{"formula": "monoclinic Mg2N2Ni", "sg": "C2/m", "xc": "r2SCAN+rVV10", "volume per atom [Å3/atom]": 11.8}
{"formula": "Ga6Se5S", "sg": "P3m1", "case": "at 1.5 GPa", "xc": "MACE-MPA-0+D3(BJ) (machine-learned potential)", "remark": "without LO-TO splitting", "highest Γ-point phonon frequency [cm^-1]": 322}
{"formula": "rhombohedral In7P5Sb2", "sg": "R3m", "xc": "r²SCAN", "volume per atom [Å3/atom]": 28.3}
{"formula": "ZrMoV4", "sg": "F-43m", "xc": "PET-OMat-S (machine-learned potential)", "polycrystalline P-wave velocity [km/s]": 5.191, "transverse elastic wave velocity in the polycrystal [km/s]": 1.967, "ΘD (elastic) [K]": 266.9}